Simulation summary

PBE predicts that calcite-type AlBO3 [R-3c] (remark: doubtful: it includes the strain energy of another functional's geometry) has a formation energy from the elements of -2.66 eV/atom.

MACE-MPA-0+D3(BJ) (machine-learned potential) gives BaSrZr2O6 [P4/mmm] a formation energy from the elements of -3.45 eV/atom.

SevenNet-l3i5 (machine-learned potential) gives MgZnPI [No. 6] (1 + 1 superlattice) a formation energy from the elements of -0.56 eV/atom.

PBE gives PtNi₂Cu [No. 156] (remark: doubtful: it includes the strain energy of another functional's geometry) a formation energy from the elements of 0.04 eV/atom.